Compound; Symmetry; System; Method; Remark; Result
Cs2MoOF5; I4mm; -; DFT-PBEsol; -; bulk modulus 15 GPa
monoclinic CaAl2O4; P21/m, no. 11; Ti_{Ca} defect, 1/4 substitution; TASK; -; "net spin moment of the cell 2 μB; largest spin moment on one atom 1.701 μB"
(11-20) rhombohedral Ti2CAs surface; R-3m, no. 166; d_slab = 6.3 Å; DFT (LDA); doubtful: it includes the strain energy of another functional's geometry; surface energy 2.30 J/m2
orthorhombic Zr3Hf2TiPd6; Cmmm, no. 65; -; DFT-r2SCAN; -; bulk modulus 147 GPa
(10-10) trigonal PdNiSn2 surface; P-3m1, no. 164; d_slab = 13.9 Å; SevenNet-0 (machine-learned potential); -; surface energy 0.71 J/m2
cubic NbOsSb; F-43m, no. 216; neutral Os_{Sb} defect, supercell size: 24 atoms, reference: pure elements; DFT-r2SCAN; -; formation energy 3.72 eV
triclinic RaGa2SiSe6; P1, no. 1; -; DFT-PBEsol; -; "theoretical widest gap near the Fermi level 2.131 eV; theoretical gap between filled and empty levels 2.131 eV"
Ti2Ni3CuAl2; P3m1; -; DFT-PBEsol; -; density of states within about 0.4 eV of the Fermi level 0.605 states/eV per atom
CsBeF3; P212121; (001) surface, 6.5 Å film; DFT-PBEsol; -; "mean distance to the nearest neighbour 1.823 Å; distance between the film's outermost nuclei 3.949 Å; shortest distance between two atoms 1.511 Å"
hexagonal PtPd; P-6m2, no. 187; -; DFT-r2SCAN; -; "lattice constant a 2.732 Å; lattice constant c 4.691 Å; density 16.51 g/cm³; mean distance to the nearest neighbour 2.732 Å; shortest distance between two atoms 2.732 Å"
(100) orthorhombic Ta3WMo2 surface; Cmmm, no. 65; d_slab = 4.6 Å; DFT-HSE06; -; theoretical band gap 0.00 eV
(10-10) D019 Ni3In surface; -; d_slab = 13.7 Å; DFT-r2SCAN; doubtful: it includes the strain energy of another functional's geometry; surface energy 1.39 J/m2
tetragonal NbSiSb; P4/nmm, no. 129; -; MS-B86bl; -; density of states within about 0.4 eV of the Fermi level 0.212 states/eV per atom
rhombohedral CoPt3Ni3; R3m, no. 160; -; PET-OMat-S (machine-learned potential); -; lowest optical phonon at the zone centre (negative if imaginary) 42.64 cm⁻¹
cubic RuRhAlSi; F-43m, no. 216; neutral Va_{Al} defect, periodic cell with 32 atoms; vdW-DF-cx; -; density of states within about 0.4 eV of the Fermi level 0.176 states/eV per atom
hexagonal ScPt3Al2; P63/mmc, no. 194; neutral Va_{Sc} defect, supercell size: 48 atoms, reference: pure elements; DFT-r2SCAN; doubtful; formation energy 4.49 eV
rhombohedral TiTe2; R-3m, no. 166; neutral Va_{Te} defect, periodic cell with 36 atoms; r2SCAN+D3(BJ); -; density of states within about 0.4 eV of the Fermi level 0.497 states/eV per atom
(110) monoclinic SrAsH surface; P21/m, no. 11; d_slab = 6.3 Å; DFT-HSE06; -; surface energy 0.31 J/m2
Pt14BiSi20; P1; close pair; DFT-r2SCAN; -; density of states within about 0.4 eV of the Fermi level 0.253 states/eV per atom
triclinic SrCa3Al4O10; P1, no. 1; -; DFT-r2SCAN; doubtful: the cell and its end members may not have kept one structure; energy of mixing from Ca2Al2O5 and Sr2Al2O5 in the Ima2 structure 3.800 meV/atom
CsMnCl3; Pm-3m; -; DFT-HSE06; -; "theoretical widest gap near the Fermi level 5.244 eV; theoretical gap between filled and empty levels 5.244 eV; largest spin moment on one atom 4.617 μB"
(100) monoclinic InPS2Se2 surface; C2, no. 5; d_slab = 11.8 Å; DFT-r2SCAN; -; ionization potential 6.19 eV
(010) monoclinic ordered Bi2S2.5Se0.5 surface; C2/m, no. 12; d_slab = 4.0 Å; DFT-PBEsol; -; ionization potential 5.41 eV
tetragonal Zr2TiNi4Sb4; I-42m, no. 121; P_{Sb} defect (site 1 of 2), 1/12 substitution; optB86b-vdW; -; "theoretical widest gap near the Fermi level 0.527 eV; theoretical gap between filled and empty levels 0.527 eV"
La2Pt3NiIn2; P3m1; (11-20) surface, 4.6 Å film; HISS; -; density of states within about 0.2 eV of the Fermi level 0.412 states/eV per atom
trigonal ordered Hf0.75Zr0.25P; P3m1, no. 156; neutral Va_{Zr} defect, periodic cell with 32 atoms; DFT-r2SCAN; -; "mean outward shift of the defect site's first shell of neighbours -0.035 Å; largest shift of a host atom 0.111 Å"
monoclinic InGa3P3Sb; Pm, no. 6; -; GAM; -; elastic Debye temperature 331.6 K
trigonal Ca2MgIn6; P-3m1, no. 164; -; DFT-r2SCAN; -; formation energy -0.37 eV/atom
trigonal Bi2Te; P-3m1, no. 164; Sb_{Bi} defect (site 2 of 3), 1/24 substitution; r2SCAN+D3(BJ); -; substitution energy 0.36 eV
orthorhombic TaPd2; Immm, no. 71; vanadium incorporated on the Pd sublattice, 1/18 substitution; SevenNet-l3i5 (machine-learned potential); -; substitution energy 0.60 eV
tetragonal LaAu4; I4/mmm, no. 139; -; DFT-PBEsol; -; "elastic constant C33 153.4 GPa; elastic constant C44 14.29 GPa; Poisson's ratio (Hill average) 0.421; longitudinal speed of sound in a polycrystal 3.101 km/s; transverse speed of sound in a polycrystal 1.148 km/s; elastic Debye temperature 140.8 K"
tetragonal Y4TaN5; I4, no. 79; -; DFT-HSE06; -; density of states within about 0.2 eV of the Fermi level 0.202 states/eV per atom